DFT results

LiPd2Sn intermetallic (space group Fm-3m, no. 225) (r2SCAN structure) was studied in r2SCAN (remark: the lattice has imaginary phonons at 295 K in one or more functionals), where its mean Fermi velocity equals 9.80 ×10⁵ m/s.

Within r2SCAN, a Ga atom (bonded to 4 O; 2.98 Å from the defect) at interstitial H (charge -1; as a hydroxyl; nearest metals Zn at 2.3 Å, Zn at 2.6 Å, Zn at 2.6 Å, In at 2.7 Å and Ga at 3.0 Å) in non-crystalline In–Ga–Zn oxide with [In]:[Ga]:[Zn] = 5:1:3 (remark: such values missed their lab check; a learned potential made the glass; it may ionize in a larger cell; metals trap two of the electrons, and in HSE06 such forms are almost never as stable as charge +1) is found to have a quadrupole coupling C_Q of ⁷¹Ga of -20.3 MHz and a field-gradient asymmetry η of 0.29.

Within HSE06, vacant N site near the junction of Si3N4 with the (111) surface of Si (2.9 Å into the amorphous Si3N4 from interface 2, at a site bonded to 3 Si) (remark: one site in one model) is found to have a net spin moment (charge state 0) of 1 μB, a shortest distance across the vacancy, Si-Si (charge state 0) of 2.32 Å and a largest Hirshfeld spin of one atom, on Si (charge state 0) of 0.43 μB.

Within r2SCAN, a Ga atom (bonded to 4 O; 3.11 Å from the defect) at interstitial H (charge -1; as H on metal; nearest metals Ga at 1.5 Å, Ga at 2.3 Å, Zn at 2.5 Å, Zn at 3.0 Å and Ga at 3.1 Å) in amorphous In-Ga-Zn oxide (In:Ga:Zn = 1:1:4) (remark: such values missed their lab check; a learned potential made the glass; usually not the lowest form at this charge; the sign means little, as η is near 1) is found to have a quadrupole coupling C_Q of ⁷¹Ga of -6.9 MHz and a field-gradient asymmetry η of 0.97.